{"formula": "Sc₂Mg₂Ni", "sg": "I4/mmm, #139", "xc": "DFT-r2SCAN", "reflectance (λ = 450 nm) [%]": 52, "reflectance (λ = 550 nm) [%]": 58, "reflectance (λ = 633 nm) [%]": 60, "reflectance (λ = 650 nm) [%]": 60}
{"formula": "ScMgPtGa", "sg": "F4̄3m, #216", "xc": "DFT-r2SCAN", "reflectance (λ = 450 nm) [%]": 35, "reflectance (λ = 550 nm) [%]": 41, "reflectance (λ = 633 nm) [%]": 52, "reflectance (λ = 650 nm) [%]": 55}
{"formula": "BaAgInSn₂", "sg": "I4̄m2, #119", "xc": "DFT-r2SCAN", "reflectance (λ = 450 nm) [%]": 55, "reflectance (λ = 550 nm) [%]": 57, "reflectance (λ = 633 nm) [%]": 57, "reflectance (λ = 650 nm) [%]": 55}
{"formula": "Ti2V2Ga3", "sg": "Cmmm", "xc": "DFT-r2SCAN", "reflectance (λ = 450 nm) [%]": 47, "reflectance (λ = 550 nm) [%]": 56, "reflectance (λ = 633 nm) [%]": 56, "reflectance (λ = 650 nm) [%]": 56}
{"formula": "Mg₄NiPtIn₂", "sg": "P6̄m2, #187", "xc": "DFT-r2SCAN", "reflectance (λ = 450 nm) [%]": 55, "reflectance (λ = 550 nm) [%]": 59, "reflectance (λ = 633 nm) [%]": 57, "reflectance (λ = 650 nm) [%]": 56}
{"formula": "nickel monosulfide", "sg": "P6₃/m, #176", "xc": "DFT-r2SCAN", "reflectance (λ = 450 nm) [%]": 55, "reflectance (λ = 550 nm) [%]": 61, "reflectance (λ = 633 nm) [%]": 60, "reflectance (λ = 650 nm) [%]": 59}
{"formula": "Ca2CuAg", "sg": "P4/mmm", "xc": "DFT-r2SCAN", "reflectance (λ = 450 nm) [%]": 43, "reflectance (λ = 550 nm) [%]": 66, "reflectance (λ = 633 nm) [%]": 66, "reflectance (λ = 650 nm) [%]": 63}
{"formula": "Zr₂As₂SeS", "sg": "Imm2, #44", "xc": "DFT-r2SCAN", "reflectance (λ = 450 nm) [%]": 41, "reflectance (λ = 550 nm) [%]": 45, "reflectance (λ = 633 nm) [%]": 46, "reflectance (λ = 650 nm) [%]": 46}
{"formula": "Hf₄IrPt₃", "sg": "Pmm2, #25", "xc": "DFT-r2SCAN", "reflectance (λ = 450 nm) [%]": 47, "reflectance (λ = 550 nm) [%]": 49, "reflectance (λ = 633 nm) [%]": 51, "reflectance (λ = 650 nm) [%]": 51}
{"formula": "Ti2Pd3", "sg": "Cmcm", "xc": "DFT-r2SCAN", "reflectance (λ = 450 nm) [%]": 47, "reflectance (λ = 550 nm) [%]": 49, "reflectance (λ = 633 nm) [%]": 46, "reflectance (λ = 650 nm) [%]": 46}
{"formula": "Mg₃Ir", "sg": "P6₃cm, #185", "xc": "DFT-r2SCAN", "reflectance (λ = 450 nm) [%]": 57, "reflectance (λ = 550 nm) [%]": 58, "reflectance (λ = 633 nm) [%]": 56, "reflectance (λ = 650 nm) [%]": 55}
{"formula": "ScPt₂Sn", "sg": "Pmmn, #59", "xc": "DFT-r2SCAN", "reflectance (λ = 450 nm) [%]": 45, "reflectance (λ = 550 nm) [%]": 50, "reflectance (λ = 633 nm) [%]": 53, "reflectance (λ = 650 nm) [%]": 54}
{"formula": "LaMgCu₁₀", "sg": "Pmmm, #47", "xc": "DFT-r2SCAN", "reflectance (λ = 450 nm) [%]": 54, "reflectance (λ = 550 nm) [%]": 61, "reflectance (λ = 633 nm) [%]": 67, "reflectance (λ = 650 nm) [%]": 68}
{"formula": "La₂NiSi₃", "sg": "Fmmm, #69", "xc": "DFT-r2SCAN", "reflectance (λ = 450 nm) [%]": 45, "reflectance (λ = 550 nm) [%]": 46, "reflectance (λ = 633 nm) [%]": 48, "reflectance (λ = 650 nm) [%]": 48}
{"formula": "MgZrRhCu", "sg": "F4̄3m, #216", "xc": "DFT-r2SCAN", "reflectance (λ = 450 nm) [%]": 50, "reflectance (λ = 550 nm) [%]": 40, "reflectance (λ = 633 nm) [%]": 38, "reflectance (λ = 650 nm) [%]": 40}
{"formula": "NiAgZn₂", "sg": "P4/mmm, #123", "xc": "DFT-r2SCAN", "reflectance (λ = 450 nm) [%]": 42, "reflectance (λ = 550 nm) [%]": 53, "reflectance (λ = 633 nm) [%]": 68, "reflectance (λ = 650 nm) [%]": 69}
{"formula": "NbRuRhGa", "sg": "I4̄m2, #119", "xc": "DFT-r2SCAN", "reflectance (λ = 450 nm) [%]": 60, "reflectance (λ = 550 nm) [%]": 55, "reflectance (λ = 633 nm) [%]": 52, "reflectance (λ = 650 nm) [%]": 52}
{"formula": "Ba₂AgAuZn", "sg": "P2₁/m, #11", "xc": "DFT-r2SCAN", "reflectance (λ = 450 nm) [%]": 47, "reflectance (λ = 550 nm) [%]": 59, "reflectance (λ = 633 nm) [%]": 60, "reflectance (λ = 650 nm) [%]": 61}
{"formula": "Y₂Pd₃AgSi₄", "sg": "P4̄m2, #115", "xc": "DFT-r2SCAN", "reflectance (λ = 450 nm) [%]": 42, "reflectance (λ = 550 nm) [%]": 50, "reflectance (λ = 633 nm) [%]": 50, "reflectance (λ = 650 nm) [%]": 50}
{"formula": "Ba₂NiSi₃", "sg": "P6̄2m, #189", "xc": "DFT-r2SCAN", "reflectance (λ = 450 nm) [%]": 37, "reflectance (λ = 550 nm) [%]": 35, "reflectance (λ = 633 nm) [%]": 34, "reflectance (λ = 650 nm) [%]": 35}
{"formula": "Cu₁₅Zn₄In", "sg": "P4/mmm, #123", "xc": "DFT-r2SCAN", "reflectance (λ = 450 nm) [%]": 47, "reflectance (λ = 550 nm) [%]": 69, "reflectance (λ = 633 nm) [%]": 88, "reflectance (λ = 650 nm) [%]": 91}
{"formula": "Ba₂IrZn₃Sn₄", "sg": "P4̄m2, #115", "xc": "DFT-r2SCAN", "reflectance (λ = 450 nm) [%]": 46, "reflectance (λ = 550 nm) [%]": 59, "reflectance (λ = 633 nm) [%]": 59, "reflectance (λ = 650 nm) [%]": 58}
{"formula": "Ca₂Ni₃IrSb₄", "sg": "P4̄m2, #115", "xc": "DFT-r2SCAN", "reflectance (λ = 450 nm) [%]": 40, "reflectance (λ = 550 nm) [%]": 42, "reflectance (λ = 633 nm) [%]": 49, "reflectance (λ = 650 nm) [%]": 51}
{"formula": "La₂Pd₃As", "sg": "Fmmm, #69", "xc": "DFT-r2SCAN", "reflectance (λ = 450 nm) [%]": 44, "reflectance (λ = 550 nm) [%]": 45, "reflectance (λ = 633 nm) [%]": 48, "reflectance (λ = 650 nm) [%]": 49}
{"formula": "Ca₂Ir₂Sn", "sg": "Immm, #71", "xc": "DFT-r2SCAN", "reflectance (λ = 450 nm) [%]": 43, "reflectance (λ = 550 nm) [%]": 45, "reflectance (λ = 633 nm) [%]": 50, "reflectance (λ = 650 nm) [%]": 49}
{"formula": "SrCu₅P₃", "sg": "Cmcm, #63", "xc": "DFT-r2SCAN", "reflectance (λ = 450 nm) [%]": 41, "reflectance (λ = 550 nm) [%]": 36, "reflectance (λ = 633 nm) [%]": 33, "reflectance (λ = 650 nm) [%]": 33}
{"formula": "Ti₂VCu", "sg": "P4/mmm, #123", "xc": "DFT-r2SCAN", "reflectance (λ = 450 nm) [%]": 45, "reflectance (λ = 550 nm) [%]": 52, "reflectance (λ = 633 nm) [%]": 50, "reflectance (λ = 650 nm) [%]": 50}
{"formula": "Ca2Zn7In", "sg": "P-4m2", "xc": "DFT-r2SCAN", "reflectance (λ = 450 nm) [%]": 54, "reflectance (λ = 550 nm) [%]": 69, "reflectance (λ = 633 nm) [%]": 70, "reflectance (λ = 650 nm) [%]": 72}
{"formula": "Ca₅Mg₄In", "sg": "P4/mmm, #123", "xc": "DFT-r2SCAN", "reflectance (λ = 450 nm) [%]": 57, "reflectance (λ = 550 nm) [%]": 59, "reflectance (λ = 633 nm) [%]": 62, "reflectance (λ = 650 nm) [%]": 63}
{"formula": "Ca₂Rh₂ZnAl", "sg": "Ibam, #72", "xc": "DFT-r2SCAN", "reflectance (λ = 450 nm) [%]": 56, "reflectance (λ = 550 nm) [%]": 57, "reflectance (λ = 633 nm) [%]": 60, "reflectance (λ = 650 nm) [%]": 61}
{"formula": "Zr₃PtCu₂Al₃", "sg": "P6̄2m, #189", "xc": "DFT-r2SCAN", "reflectance (λ = 450 nm) [%]": 52, "reflectance (λ = 550 nm) [%]": 53, "reflectance (λ = 633 nm) [%]": 54, "reflectance (λ = 650 nm) [%]": 54}
{"formula": "Mg₂Pd₅", "sg": "C2/c, #15", "xc": "DFT-r2SCAN", "reflectance (λ = 450 nm) [%]": 56, "reflectance (λ = 550 nm) [%]": 60, "reflectance (λ = 633 nm) [%]": 62, "reflectance (λ = 650 nm) [%]": 62}